{"compound": "rock-salt hafnium carbide", "space_group": "No. 225", "method": "SCAN", "unit-cell parameter a [Å]": 4.621, "lab value": "a = 4.636 Å (B1 (NaCl), MC_x)"}